Computed values

crystal	symmetry	method	remark	energy of mixing from Cs2ScInF6 and Rb2ScInF6 in the Fm-3m structure [meV/atom]
CsRbScInF6	F-43m	DFT-LDA	doubtful: it includes the strain energy of another functional's geometry	0.976